First-principles data

Calculations on La3Ag4In2 in C2/m with r²SCAN yield a La-5d N(EF) per eV per La atom of 1.02, a La-4f N(EF) per eV per La atom of 0.14, an Ag-4d N(EF) per eV per Ag atom of 0.065, an In-5s N(EF) per eV per In atom of 0.042 and an In-5p N(EF) per eV per In atom of 1.08.
With r²SCAN, we obtain for Sr8Fe3N8 in C2/m a Sr-4d N(EF) per eV per Sr atom of 0.16, a Fe-3d N(EF) per eV per Fe atom of 0.36 and a N-2p N(EF) per eV per N atom of 0.12.
With r²SCAN, we obtain for Ni4As3SeS4 in R3 a Ni-3d N(EF) per eV per Ni atom of 0.48, an As-4s N(EF) per eV per As atom of 0.055, an As-4p N(EF) per eV per As atom of 0.20, a Se-4p N(EF) per eV per Se atom of 0.15 and a S-3p N(EF) per eV per S atom of 0.19.
Calculations on Mn3VSe8 in R-3m with r2SCAN+rVV10 yield a Mn-3d N(EF) per eV per Mn atom of 0.14, a V-3d N(EF) per eV per V atom of 1.20 and a Se-4p N(EF) per eV per Se atom of 0.21.
Calculations on Rh4PdIn5 in P4/mmm with r²SCAN yield a Rh-4d N(EF) per eV per Rh atom of 0.52, a Pd-4d N(EF) per eV per Pd atom of 0.22, an In-5s N(EF) per eV per In atom of 0.030 and an In-5p N(EF) per eV per In atom of 0.21.
With r²SCAN, we obtain for Zr2TiAu in P42/mmc a Zr-4d N(EF) per eV per Zr atom of 0.76, a Ti-3d N(EF) per eV per Ti atom of 1.11 and an Au-5d N(EF) per eV per Au atom of 0.12.
With r²SCAN, we obtain for La4NS3 in Cmmm a La-5d N(EF) per eV per La atom of 0.64, a La-4f N(EF) per eV per La atom of 0.13, a N-2p N(EF) per eV per N atom of 0.055 and a S-3p N(EF) per eV per S atom of 0.056.
With r²SCAN, we obtain for Y4MgAg3 in Pmmm an Y-4d N(EF) per eV per Y atom of 0.96 and an Ag-4d N(EF) per eV per Ag atom of 0.055.